First-principles data

## rhombohedral Al2TeSe [R3m], at the lattice parameters of Ga2TeSe
PBE+D3(BJ) results
mean nearest-neighbour (NN) spacing: 2.552 Å
average of the 4 shortest interatomic distances from the Al site: 2.568 Å

## CoNiSi2 [Pmn21], +2.25% shear strain between [001] and [010]
DFT-LDA results
mean nearest-neighbour (NN) spacing: 2.236 Å
min. Co–1NN distance: 2.231 Å
d_max from Co to its first coordination shell: 2.698 Å

## PdPtS4, freestanding sheet, -1.5% in-plane biaxial strain
GGA-PBEsol results
mean nearest-neighbour (NN) spacing: 2.362 Å
thickness between the outermost atoms: 2.510 Å
min. Pt–1NN distance: 2.362 Å
d_max from Pt to its first coordination shell: 2.362 Å

## trigonal LaZnKH6 [P3m1], under +3% shear between [0001] and [1-100]
GGA-PBEsol results
mean nearest-neighbour (NN) spacing: 1.957 Å
min. H–1NN distance: 1.782 Å
d_max from H to its first coordination shell: 1.849 Å

## tetragonal Ga5In5CoLa2 [I-4m2], (100) plane strained biaxially by +1%, remaining dimensions unchanged
GGA-PBE results
mean nearest-neighbour (NN) spacing: 2.788 Å
min. In–1NN distance: 2.815 Å
d_max from In to its first coordination shell: 3.228 Å

## orthorhombic ZrGeO4 [Cmmm], at the lattice parameters of ZrSiO4
GGA-PBE results
mean nearest-neighbour (NN) spacing: 1.900 Å
average of the 6 shortest interatomic distances from the Ge site: 1.900 Å

## hexagonal InZr2B [P63/mmc], under +3% shear between [11-20] and [1-100]
r2SCAN meta-GGA results
mean nearest-neighbour (NN) spacing: 2.581 Å
min. B–1NN distance: 2.366 Å
d_max from B to its first coordination shell: 2.394 Å

## Pd3Nb2Se8 [Pbam], -3.6% uniaxial strain along [100], other dimensions held
GGA-PBEsol results
mean nearest-neighbour (NN) spacing: 2.465 Å
min. Se–1NN distance: 2.412 Å
d_max from Se to its first coordination shell: 2.608 Å

## TiCrC [R3m], on the lattice of TiMoC
GGA-PBE results
mean nearest-neighbour (NN) spacing: 2.054 Å
average of the 3 shortest interatomic distances from the Cr site: 2.003 Å

## rhombohedral InBAsBi [R3m], at the lattice parameters of InBAsSb
r2SCAN meta-GGA results
mean nearest-neighbour (NN) spacing: 2.263 Å
average of the 3 shortest interatomic distances from the Bi site: 2.430 Å

## rhombohedral TaBiBa2O6, (0001) plane strained biaxially by -3%, remaining dimensions unchanged
GGA-PBE results
mean nearest-neighbour (NN) spacing: 2.155 Å
min. Ba–1NN distance: 2.669 Å
d_max from Ba to its first coordination shell: 2.669 Å

## clinoenstatite-type MgGeO3, +4.5% strain along [001], no Poisson relaxation
GGA-PBE results
mean nearest-neighbour (NN) spacing: 1.835 Å
min. O–1NN distance: 1.738 Å
d_max from O to its first coordination shell: 1.856 Å

## NbSnSe4, sheet
GGA-PBEsol results
mean nearest-neighbour (NN) spacing: 2.611 Å
thickness between the outermost atoms: 3.149 Å
lattice constant a: 3.576 Å
b-axis lattice constant: 6.721 Å
average of the 6 shortest interatomic distances from the Nb site: 2.594 Å

## monoclinic ZrGe3O8 [Pm], at the lattice parameters of ZrTi3O8
GGA-PBEsol results
mean nearest-neighbour (NN) spacing: 1.838 Å
average of the 5 shortest interatomic distances from the Ge site: 1.876 Å

## willemite-II Si3N4, +3% strain along [001], no Poisson relaxation
GGA-PBE results
mean nearest-neighbour (NN) spacing: 1.770 Å
min. Si–1NN distance: 1.769 Å
d_max from Si to its first coordination shell: 1.775 Å

## Zr2VWSe8, sheet
GGA-PBEsol results
remark: not the ground state
mean nearest-neighbour (NN) spacing: 2.553 Å
thickness between the outermost atoms: 3.325 Å
lattice constant a: 7.016 Å
b-axis lattice constant: 12.13 Å
average of the 3 shortest interatomic distances from the Se site: 2.591 Å